Within r²SCAN, an O atom (bonded to 2 In, 1 Ga and 1 Zn; 2.99 Å from the defect) at an O vacancy holding two H (charge 0; as two H on metals; the missing O was bonded to 2 In and 2 Zn; nearest metals In at 1.9 Å, In at 2.2 Å, Zn at 2.3 Å, Zn at 2.3 Å and Ga at 3.4 Å) in amorphous InGaZnO4 of low density (5.24 g/cm³) (remark: such values missed their lab check; a learned potential made the glass) is found to have an electric quadrupole coupling constant C_Q of the O-17 nucleus of -2.69 MHz and an EFG asymmetry parameter η of 0.73.
Within LAK on r²SCAN geometries, an O atom (bonded to 2 In, 1 Ga and 1 Zn at 1.88 to 2.23 Å) in a-InGaZnO (In:Ga:Zn = 2:1:2) (pristine, quenched model 3) (remark: such values missed their lab check; a learned potential made the glass) is found to have an electric quadrupole coupling constant C_Q of the O-17 nucleus of 4.15 MHz.
Within LAK on r²SCAN geometries, an O atom (bonded to 2 In and 2 Zn; 3.31 Å from the defect) at an O vacancy holding one H (charge +1; as H on metal; the missing O was bonded to 1 Ga and 2 Zn; nearest metals Ga at 1.9 Å, Zn at 2.0 Å, Zn at 2.3 Å, In at 3.0 Å and Ga at 3.4 Å) in a-InGaZnO (In:Ga:Zn = 5:1:3) (remark: such values missed their lab check; a learned potential made the glass) is found to have an electric quadrupole coupling constant C_Q of the O-17 nucleus of 1.54 MHz.
Within LAK on r²SCAN geometries, an O atom (bonded to 2 In and 2 Ga at 1.92 to 2.18 Å) in a-InGaZnO (In:Ga:Zn = 4:2:3) (pristine, quenched model 1) (remark: such values missed their lab check; a learned potential made the glass) is found to have an electric quadrupole coupling constant C_Q of the O-17 nucleus of 2.69 MHz.
An O atom (bonded to 2 Ga and 1 Zn; 3.63 Å from the defect) at interstitial H (charge -1; as a hydroxyl; nearest metals Zn at 2.2 Å, In at 2.5 Å, In at 2.7 Å, Ga at 3.3 Å and Ga at 3.3 Å) in a-InGaZnO (In:Ga:Zn = 3:1:2) was studied in r²SCAN (remark: such values missed their lab check; a learned potential made the glass; the structure isn't a minimum in HSE06; it may ionize in a larger cell; metals trap two of the electrons, and in HSE06 such forms are almost never as stable as charge +1; includes a lasting rearrangement of the glass; the sign means little, as η is near 1), where its electric quadrupole coupling constant C_Q of the O-17 nucleus equals 6.13 MHz and its EFG asymmetry parameter η equals 0.92.
Within HSE06 on r²SCAN geometries, an O atom (bonded to 4 In; 3.23 Å from the defect) at an O vacancy (charge +2; the missing O was bonded to 4 In; nearest metals In at 2.3 Å, In at 2.5 Å, In at 2.5 Å, In at 2.6 Å and In at 3.1 Å) in amorphous In2O3 (remark: such values missed their lab check; a learned potential made the glass) is found to have an electric quadrupole coupling constant C_Q of the O-17 nucleus of 2.37 MHz.
Within LAK on r²SCAN geometries, an O atom (bonded to 1 In and 2 Ga at 1.85 to 2.09 Å) in a-InGaO (In:Ga = 1:1) (pristine, quenched model 1) (remark: such values missed their lab check; a learned potential made the glass; the sign means little, as η is near 1) is found to have an electric quadrupole coupling constant C_Q of the O-17 nucleus of 2.50 MHz.
An O atom (bonded to 3 In; 3.94 Å from the defect) at interstitial H (charge -1; as H on metal; nearest metals In at 1.7 Å, Zn at 2.3 Å, Ga at 3.0 Å, In at 3.4 Å and In at 3.4 Å) in a-InGaZnO (In:Ga:Zn = 2:1:1) was studied in HSE06 on r²SCAN geometries (remark: such values missed their lab check; a learned potential made the glass; usually not the lowest form at this charge), where its electric quadrupole coupling constant C_Q of the O-17 nucleus equals 4.63 MHz.
An O atom (bonded to 1 Ga and 3 Zn at 1.86 to 2.14 Å) in amorphous In-Ga-Zn oxide (In:Ga:Zn = 1:1:4) (defect-free, quenched sample 3) was studied in r²SCAN (remark: such values missed their lab check; a learned potential made the glass), where its electric quadrupole coupling constant C_Q of the O-17 nucleus equals -2.44 MHz and its EFG asymmetry parameter η equals 0.61.
An O atom (bonded to 4 In at 2.14 to 2.34 Å) in amorphous In-Ga-Zn oxide (In:Ga:Zn = 4:1:1) (defect-free, quenched sample 4) was studied in LAK on r²SCAN geometries (remark: such values missed their lab check; a learned potential made the glass), where its electric quadrupole coupling constant C_Q of the O-17 nucleus equals -2.33 MHz.
An O atom (bonded to 2 In and 1 Ga; 3.68 Å from the defect) at an O vacancy (charge 0; the missing O was bonded to 2 In, 1 Ga and 1 Zn; nearest metals Ga at 1.6 Å, In at 1.7 Å, Zn at 2.1 Å, In at 2.5 Å and In at 3.5 Å) in a-InGaZnO (In:Ga:Zn = 2:3:1) was studied in HSE06 on r²SCAN geometries (remark: such values missed their lab check; a learned potential made the glass), where its electric quadrupole coupling constant C_Q of the O-17 nucleus equals 5.99 MHz.
An O atom (bonded to 2 In, 1 Ga and 1 Zn at 1.93 to 2.15 Å) in a-InGaZnO (In:Ga:Zn = 2:2:1) (pristine, quenched model 3) was studied in r²SCAN with semicore states (remark: such values missed their lab check; a learned potential made the glass), where its electric quadrupole coupling constant C_Q of the O-17 nucleus equals 2.70 MHz.
Within r²SCAN, an O atom (bonded to 3 Ga at 1.83 to 2.00 Å) in a-GaZnO (Ga:Zn = 1:1) (pristine, quenched model 2) (remark: such values missed their lab check; a learned potential made the glass) is found to have an electric quadrupole coupling constant C_Q of the O-17 nucleus of -2.61 MHz and an EFG asymmetry parameter η of 0.62.
Within LAK on r²SCAN geometries, an O atom (bonded to 2 In and 2 Zn at 2.01 to 2.29 Å) in a-InGaZnO (In:Ga:Zn = 5:1:6) (pristine, quenched model 3) (remark: such values missed their lab check; a learned potential made the glass) is found to have an electric quadrupole coupling constant C_Q of the O-17 nucleus of -3.05 MHz.
An O atom (bonded to 3 In and 1 Ga; 3.24 Å from the defect) at an O vacancy holding two H (charge 0; as two H on metals; the missing O was bonded to 1 Ga and 3 Zn; nearest metals Zn at 1.7 Å, Zn at 1.9 Å, Zn at 1.9 Å, Ga at 2.4 Å and In at 3.5 Å) in a-InGaZnO (In:Ga:Zn = 1:2:1) was studied in LAK on r²SCAN geometries (remark: such values missed their lab check; a learned potential made the glass; includes a lasting rearrangement of the glass), where its electric quadrupole coupling constant C_Q of the O-17 nucleus equals -3.00 MHz.
An O atom (bonded to 1 In and 2 Ga; 2.88 Å from the defect) at an O vacancy (charge +2; the missing O was bonded to 1 In, 1 Ga and 1 Zn; nearest metals Zn at 1.7 Å, Ga at 2.0 Å, In at 2.3 Å, Ga at 2.6 Å and Ga at 2.8 Å) in a-InGaZnO (In:Ga:Zn = 1:3:2) was studied in HSE06 on r²SCAN geometries (remark: such values missed their lab check; a learned potential made the glass), where its electric quadrupole coupling constant C_Q of the O-17 nucleus equals 4.52 MHz.